Calculated properties

harmonic transition-state theory on optB88-vdW//rev-vdW-DF2 gives the elementary step Rh(cyclo[CCHCHCHCH])(C<sub>2</sub>H<sub>4</sub>)<sub>2</sub>(ads) → Rh(C<sub>2</sub>H<sub>4</sub>)<sub>2</sub>(ads) + cyclo[CCHCHCHCH](ads) on the Rh(100) surface (remark: the same calculation in rev-vdW-DF2 missed its lab check on barriers; the saddle has no imaginary mode on a rigid slab) a log10 of the backward rate constant in s⁻¹ (300 °C, per site at unit coverages) of 9.3.